According to r2SCAN, the (010) surface of β-lithium orthotantalate (C2/c) (outermost layer Li₃O₃, subsurface TaO) has an outer atoms move out from slab middle (O) of 0.06 Å.
At the r2SCAN level, the (201) surface of Hf₂Ti₂C₃ (C2/m) (outermost layer Ti, subsurface C) shows an outer atoms move out from slab middle (Ti) of -0.11 Å.
At the r2SCAN level, the (101̄1) surface of NZP-type BaTi₄(PO₄)₆ (outermost layer O, subsurface O, PO₂ and Ti) shows an outer atoms move out from slab middle (O) of 0.10 Å.
At the r2SCAN level, the (20-1) surface of TaW8Mo3 (C2/m) (ending in half a plane of Ta over Mo) shows an outer atoms move out from slab middle (Ta) of -0.09 Å.
At the r2SCAN level, the (001) surface of NaGdO₂ (I4₁/amd) (outermost layer O, subsurface NaGd) shows an outer atoms move out from slab middle (O) of -0.15 Å.
At the r2SCAN level, the (110) surface of TmAu₂ (I4/mmm) (outermost layer TmAu₂, subsurface TmAu₂) shows an outer atoms move out from slab middle (Tm) of 0.00 Å and an outer atoms move out from slab middle (Au) of -0.05 Å.
According to r2SCAN, the (011) surface of TaSn2 (Fddd) (ending in Sn over Ta) has an outer atoms move out from slab middle (Sn) of 0.08 Å.
According to r2SCAN, the (101̄0) surface of Sc₉Mg₃O₂ (P3̄m1) (outermost layer half a plane of Sc, subsurface ScMgO, 2 Sc and ScMg) has an outer atoms move out from slab middle (Sc) of -0.03 Å.
At the r2SCAN level, the (103) surface of La3V2N6 (I4/mmm) (ending in La over 2 N) shows an outer atoms move out from slab middle (La) of -0.18 Å.
According to r2SCAN, the (001) surface of In₂GeS₄ (Pnma) (outermost layer S, subsurface S) has an outer atoms move out from slab middle (S) of 0.07 Å.
At the r2SCAN level, the (010) surface of matsubaraite (Sr₄Ti₅Si₄O₂₂) (C2/m) (outermost layer half a plane of Ti₂O₁₂, subsurface Sr₄Ti₃Si₄O₁₀) shows an outer atoms move out from slab middle (Ti) of -0.12 Å.
According to r²SCAN+rVV10, the (105) surface of Ca5Se4S (Immm) (ending in Ca5Se4S over Ca5Se4S) has an outer atoms move out from slab middle (Ca) of -0.08 Å, an outer atoms move out from slab middle (Se) of 0.07 Å and an outer atoms move out from slab middle (S) of -0.05 Å.
At the r2SCAN level, the (001) surface of SrPtAl2 (Cmcm) (ending in Al over SrPt) shows an outer atoms move out from slab middle (Al) of -0.21 Å.
According to r2SCAN, the (110) surface of CaMoO₄ (calcium molybdate) (C2/m) (outermost layer O, subsurface O and Ca) has an outer atoms move out from slab middle (O) of -0.12 Å.
According to r2SCAN, the (101̄0) surface of PbPtF₆ (R3̄m) (outermost layer F, subsurface 2 F and PbPt) has an outer atoms move out from slab middle (F) of -0.04 Å.
According to r2SCAN, the (001) surface of FeCo₆Al₅ (Cmmm) (outermost layer half a plane of Al, subsurface 3 Co) has an outer atoms move out from slab middle (Al) of -0.13 Å.
At the r2SCAN level, the (10-10) surface of Au2Al2Sn (P63/mmc) (ending in half a plane of Sn over AuAl) shows an outer atoms move out from slab middle (Sn) of -0.13 Å.
According to r2SCAN, the (010) surface of Ti₂NbSi₆ (C222) (outermost layer half a plane of Nb, subsurface 2 Si) has an outer atoms move out from slab middle (Nb) of -0.24 Å.
At the r2SCAN level, the (110) surface of Nb6MnRh (Pm-3) (ending in half a plane of Nb over 2 Nb and MnRh) shows an outer atoms move out from slab middle (Nb) of -0.42 Å.
According to r²SCAN+U, the (101̄7) surface of ilmenite-type ZnMnO₃ (outermost layer O, subsurface ZnO and Mn) has an outer atoms move out from slab middle (O) of -0.15 Å.
According to r2SCAN, the (42-1) surface of Ag3BiSe4 (C2/m) (ending in Se over Ag3BiSe2) has an outer atoms move out from slab middle (Se) of 0.78 Å.
At the r²SCAN+rVV10 level, the (001) surface of C12H16AgBF4N4O2 (P-4) (ending in 2 H over 2 H, 2 C, 2 H (out of H2N2), C2O, 2 H, 2 C, 2 N (out of H2N2), 2 F and AgB) shows an outer atoms move out from slab middle (H) of -0.21 Å.
At the r2SCAN level, the (10-10) surface of GdInO3 (P63cm) (ending in O over GdInO, O and GdInO3) shows an outer atoms move out from slab middle (O) of -0.07 Å.
According to r²SCAN+rVV10, the (101̄0) surface of Ca₉Bi₃N₂ (P3̄m1) (outermost layer half a plane of CaBi, subsurface 2 Ca) has an outer atoms move out from slab middle (Ca) of -0.27 Å and an outer atoms move out from slab middle (Bi) of -0.20 Å.